amorphous In-Ga-Zn-O (In:Ga:Zn = 4:2:3), In atom (bonded to 5 O; 3.75 Å from the defect) at interstitial H (charge +1; as a hydroxyl; nearest metals Zn at 2.4 Å, In at 2.5 Å, Zn at 2.5 Å, In at 2.6 Å and In at 2.6 Å) by DFT (r2SCAN) (remark: not checked against measurements; a learned potential made the glass; without the cell's charged background, about 0.2 eV higher per unit of positive charge; with the core hole its sign may differ) => In 1s BE shift (initial state only) vs. mean In BE of the defect-free film 0.34 eV, In 1s binding energy shift in the initial-state approximation, relative to the same atom without the defect 0.25 eV
amorphous In-Ga-Zn oxide (In:Ga:Zn = 2:1:1), In atom (bonded to 5 O; to 6 O without the defect; 2.62 Å from the defect) at an O vacancy (charge +2; the missing O was bonded to 3 In and 1 Zn; nearest metals In at 2.4 Å, Zn at 2.5 Å, In at 2.6 Å, In at 2.6 Å and In at 3.4 Å) by DFT (r2SCAN) (remark: not checked against measurements; a learned potential made the glass; without the cell's charged background, about 0.2 eV higher per unit of positive charge; with the core hole its sign may differ) => In 1s BE shift (initial state only) vs. mean In BE of the defect-free film 0.06 eV, In 1s binding energy shift in the initial-state approximation, relative to the same atom without the defect 0.16 eV
amorphous In-Ga-Zn oxide (In:Ga:Zn = 1:2:1), In atom (bonded to 6 O; 2.94 Å from the defect) at interstitial H (charge +1; as a hydroxyl; nearest metals Ga at 2.4 Å, In at 2.6 Å, In at 2.7 Å, In at 2.9 Å and In at 3.0 Å) by DFT (r2SCAN) (remark: not checked against measurements; a learned potential made the glass; without the cell's charged background, about 0.2 eV higher per unit of positive charge; with the core hole its sign may differ) => In 1s BE shift (initial state only) vs. mean In BE of the defect-free film -0.21 eV, In 1s binding energy shift in the initial-state approximation, relative to the same atom without the defect 0.05 eV
amorphous InGaZnO4 of low density (4.75 g/cm³), In atom (bonded to 5 O; 2.88 Å from the defect) at an O vacancy (charge +2; the missing O was bonded to 3 In; nearest metals In at 2.4 Å, In at 2.6 Å, In at 2.9 Å, Zn at 3.1 Å and In at 4.0 Å) by DFT (r2SCAN) (remark: not checked against measurements; a learned potential made the glass; without the cell's charged background, about 0.2 eV higher per unit of positive charge; with the core hole its sign may differ) => In 1s BE shift (initial state only) vs. mean In BE of the defect-free film 0.40 eV, In 1s binding energy shift in the initial-state approximation, relative to the same atom without the defect 0.38 eV
amorphous In-Ga-Zn-O (In:Ga:Zn = 1:1:2), In atom (bonded to 6 O; 3.91 Å from the defect) at interstitial H (charge -1; as H on metal; nearest metals In at 1.8 Å, In at 1.9 Å, Zn at 2.2 Å, Zn at 2.9 Å and Zn at 3.2 Å) by DFT (r2SCAN) (remark: not checked against measurements; a learned potential made the glass; usually not the lowest form at this charge; includes a lasting rearrangement of the glass; without the cell's charged background, about 0.2 eV higher per unit of positive charge; with the core hole its sign may differ) => In 1s BE shift (initial state only) vs. mean In BE of the defect-free film -0.03 eV, In 1s binding energy shift in the initial-state approximation, relative to the same atom without the defect 0.05 eV
amorphous In-Ga-Zn-O (In:Ga:Zn = 5:1:6), In atom (bonded to 5 O; to 6 O without the defect; 3.30 Å from the defect) at an O vacancy (charge 0; the missing O was bonded to 2 In and 1 Ga; nearest metals Ga at 1.5 Å, In at 1.8 Å, Zn at 3.2 Å, In at 3.3 Å and Zn at 3.4 Å) by DFT (r2SCAN) (remark: not checked against measurements; a learned potential made the glass; includes a lasting rearrangement of the glass; with the core hole its sign may differ) => In 1s BE shift (initial state only) vs. mean In BE of the defect-free film 0.16 eV, In 1s binding energy shift in the initial-state approximation, relative to the same atom without the defect -0.37 eV
amorphous In-Zn oxide (In:Zn = 5:1), In atom (bonded to 6 O; 3.18 Å from the defect) at interstitial H (charge -1; as a hydroxyl; nearest metals Zn at 2.1 Å, In at 2.5 Å, In at 2.5 Å, In at 2.6 Å and In at 3.2 Å) by DFT (r2SCAN) (remark: not checked against measurements; a learned potential made the glass; it may ionize in a larger cell; metals trap two of the electrons, and in HSE06 such forms are almost never as stable as charge +1; without the cell's charged background, about 0.2 eV higher per unit of positive charge; with the core hole its sign may differ) => In 1s BE shift (initial state only) vs. mean In BE of the defect-free film -0.04 eV, In 1s binding energy shift in the initial-state approximation, relative to the same atom without the defect 0.13 eV
amorphous In-Ga-Zn-O (In:Ga:Zn = 4:1:1), In atom (bonded to 5 O; 2.72 Å from the defect) at interstitial H (charge +1; as a hydroxyl; nearest metals Ga at 2.4 Å, In at 2.7 Å, In at 2.7 Å, Ga at 2.9 Å and Ga at 3.1 Å) by DFT (r2SCAN) (remark: not checked against measurements; a learned potential made the glass; without the cell's charged background, about 0.2 eV higher per unit of positive charge; with the core hole its sign may differ) => In 1s BE shift (initial state only) vs. mean In BE of the defect-free film 0.25 eV, In 1s binding energy shift in the initial-state approximation, relative to the same atom without the defect 0.40 eV
amorphous In-Ga-Zn-O (In:Ga:Zn = 3:1:2), In atom (bonded to 5 O; 3.55 Å from the defect) at an O vacancy holding one H (charge +1; as H on metal; the missing O was bonded to 2 In and 2 Zn; nearest metals Zn at 1.9 Å, In at 2.1 Å, In at 2.9 Å, Zn at 3.1 Å and Ga at 3.1 Å) by DFT (r2SCAN) (remark: not checked against measurements; a learned potential made the glass; without the cell's charged background, about 0.2 eV higher per unit of positive charge; with the core hole its sign may differ) => In 1s BE shift (initial state only) vs. mean In BE of the defect-free film -0.24 eV, In 1s binding energy shift in the initial-state approximation, relative to the same atom without the defect -0.22 eV
amorphous In-Ga-Zn oxide (In:Ga:Zn = 10:1:1), In atom (bonded to 4 O; to 5 O without the defect; 2.66 Å from the defect) at an O vacancy holding one H (charge -1; as H on metal; the missing O was bonded to 2 In and 1 Ga; nearest metals Ga at 2.0 Å, In at 2.7 Å, In at 3.0 Å, In at 3.1 Å and In at 3.4 Å) by DFT (r2SCAN) (remark: not checked against measurements; a learned potential made the glass; it may ionize in a larger cell; metals trap two of the electrons, and in HSE06 such forms are almost never as stable as charge +1; includes a lasting rearrangement of the glass; without the cell's charged background, about 0.2 eV higher per unit of positive charge; with the core hole its sign may differ) => In 1s BE shift (initial state only) vs. mean In BE of the defect-free film 0.73 eV, In 1s binding energy shift in the initial-state approximation, relative to the same atom without the defect 0.62 eV
amorphous In2O3 (a-In2O3), In atom (bonded to 6 O; to 5 O without the defect; 3.31 Å from the defect) at an O vacancy holding one H (charge +1; as H on metal; the missing O was bonded to 3 In; nearest metals In at 1.6 Å, In at 2.2 Å, In at 2.4 Å, In at 3.1 Å and In at 3.8 Å) by DFT (r2SCAN) (remark: not checked against measurements; a learned potential made the glass; includes a lasting rearrangement of the glass; without the cell's charged background, about 0.2 eV higher per unit of positive charge; with the core hole its sign may differ) => In 1s BE shift (initial state only) vs. mean In BE of the defect-free film 0.12 eV, In 1s binding energy shift in the initial-state approximation, relative to the same atom without the defect 0.03 eV
amorphous In-Ga-Zn-O (In:Ga:Zn = 2:3:1), In atom (bonded to 5 O; 3.74 Å from the defect) at an O vacancy (charge +2; the missing O was bonded to 1 In and 2 Ga; nearest metals In at 2.2 Å, Ga at 2.2 Å, Ga at 2.3 Å, In at 3.4 Å and Zn at 3.4 Å) by DFT (r2SCAN) (remark: not checked against measurements; a learned potential made the glass; without the cell's charged background, about 0.2 eV higher per unit of positive charge; with the core hole its sign may differ) => In 1s BE shift (initial state only) vs. mean In BE of the defect-free film 0.05 eV, In 1s binding energy shift in the initial-state approximation, relative to the same atom without the defect -0.02 eV
amorphous In-Ga-Zn oxide (In:Ga:Zn = 1:1:4), In atom (bonded to 6 O; 3.79 Å from the defect) at an O vacancy holding one H (charge -1; as H on metal; the missing O was bonded to 1 In and 3 Zn; nearest metals Zn at 1.6 Å, Zn at 1.8 Å, In at 2.0 Å, Zn at 2.1 Å and Zn at 3.5 Å) by DFT (r2SCAN) (remark: not checked against measurements; a learned potential made the glass; it may ionize in a larger cell; metals trap two of the electrons, and in HSE06 such forms are almost never as stable as charge +1; without the cell's charged background, about 0.2 eV higher per unit of positive charge; with the core hole its sign may differ) => In 1s BE shift (initial state only) vs. mean In BE of the defect-free film -0.24 eV, In 1s binding energy shift in the initial-state approximation, relative to the same atom without the defect 0.06 eV
amorphous In-Ga-Zn-O (In:Ga:Zn = 5:1:3), In atom (bonded to 5 O; 3.59 Å from the defect) at an O vacancy holding two H (charge +2; as one H on metal and a hydroxyl; the missing O was bonded to 3 In and 1 Zn; nearest metals In at 2.1 Å, In at 2.1 Å, In at 2.6 Å, Zn at 2.7 Å and In at 3.6 Å) by DFT (r2SCAN) (remark: not checked against measurements; a learned potential made the glass; includes a lasting rearrangement of the glass; without the cell's charged background, about 0.2 eV higher per unit of positive charge; with the core hole its sign may differ) => In 1s BE shift (initial state only) vs. mean In BE of the defect-free film 0.35 eV, In 1s binding energy shift in the initial-state approximation, relative to the same atom without the defect -0.06 eV
a-In-Ga-O (cation ratio In:Ga = 3:1), In atom (bonded to 5 O and 1 H; to 6 O without the defect; 1.74 Å from the defect) at interstitial H (charge -1; as H on metal; nearest metals Ga at 1.7 Å, In at 1.7 Å, Ga at 2.6 Å, In at 2.9 Å and In at 3.4 Å) by DFT (r2SCAN) (remark: not checked against measurements; a learned potential made the glass; usually not the lowest form at this charge; includes a lasting rearrangement of the glass; without the cell's charged background, about 0.2 eV higher per unit of positive charge; with the core hole its sign may differ) => In 1s BE shift (initial state only) vs. mean In BE of the defect-free film 0.07 eV, In 1s binding energy shift in the initial-state approximation, relative to the same atom without the defect -0.13 eV
a-In-Zn-O (cation ratio In:Zn = 1:3), In atom (bonded to 6 O; 2.17 Å from the defect) at an O vacancy (charge 0; the missing O was bonded to 1 In and 3 Zn; nearest metals Zn at 1.8 Å, Zn at 1.8 Å, Zn at 1.8 Å, In at 2.2 Å and Zn at 3.1 Å) by DFT (r2SCAN) (remark: not checked against measurements; a learned potential made the glass; includes a lasting rearrangement of the glass; with the core hole its sign may differ) => In 1s BE shift (initial state only) vs. mean In BE of the defect-free film 0.50 eV, In 1s binding energy shift in the initial-state approximation, relative to the same atom without the defect 0.61 eV
amorphous In-Ga-Zn-O (In:Ga:Zn = 3:1:1), In atom (with a share of the trapped electrons; neighbours O at 2.16, 2.22, 2.25, 2.32 and 2.33 Å; nearest metal In at 2.88 Å; 1.8 Å from the defect) at an O vacancy (charge 0; the missing O was bonded to 3 In; nearest metals In at 1.7 Å, In at 1.8 Å, In at 2.2 Å, In at 3.2 Å and Ga at 3.6 Å) by DFT (r2SCAN) (remark: not checked against measurements; a learned potential made the glass; with the core hole its sign may differ) => In 1s BE shift (initial state only) vs. mean In BE of the defect-free film 0.21 eV, In 1s binding energy shift in the initial-state approximation, relative to the same atom without the defect 0.64 eV
amorphous In-Ga-Zn-O (In:Ga:Zn = 2:2:1), In atom (bonded to 6 O; 3.80 Å from the defect) at interstitial H (charge -1; as H on metal; nearest metals In at 1.9 Å, In at 2.0 Å, In at 2.8 Å, In at 3.1 Å and In at 3.4 Å) by DFT (r2SCAN) (remark: not checked against measurements; a learned potential made the glass; usually not the lowest form at this charge; without the cell's charged background, about 0.2 eV higher per unit of positive charge; with the core hole its sign may differ) => In 1s BE shift (initial state only) vs. mean In BE of the defect-free film -0.53 eV, In 1s binding energy shift in the initial-state approximation, relative to the same atom without the defect 0.14 eV
a-In-Zn-O (cation ratio In:Zn = 1:1), In atom (bonded to 5 O; 2.14 Å from the defect) at an O vacancy (charge +2; the missing O was bonded to 3 In; nearest metals In at 1.9 Å, In at 2.1 Å, In at 2.6 Å, Zn at 2.9 Å and Zn at 3.3 Å) by DFT (r2SCAN) (remark: not checked against measurements; a learned potential made the glass; without the cell's charged background, about 0.2 eV higher per unit of positive charge; with the core hole its sign may differ) => In 1s BE shift (initial state only) vs. mean In BE of the defect-free film 0.50 eV, In 1s binding energy shift in the initial-state approximation, relative to the same atom without the defect 0.03 eV
a-In-Ga-O (cation ratio In:Ga = 1:5), In atom (bonded to 6 O; 3.35 Å from the defect) at an O vacancy (charge 0; the missing O was bonded to 2 In and 2 Ga; nearest metals In at 2.0 Å, In at 2.0 Å, Ga at 2.1 Å, Ga at 2.5 Å and Ga at 3.1 Å) by DFT (r2SCAN) (remark: not checked against measurements; a learned potential made the glass; with the core hole its sign may differ) => In 1s BE shift (initial state only) vs. mean In BE of the defect-free film -0.04 eV, In 1s binding energy shift in the initial-state approximation, relative to the same atom without the defect -0.10 eV